Calculated properties

With PET-OMAD-S (machine-learned potential), we obtain for WSiO4 (space group No. 109) (remark: doubtful: the cell and its end members may not have kept one structure) an alloy formation enthalpy from the P42/mnm parent compounds SiO2 and WO2 of 215.6 meV per atom.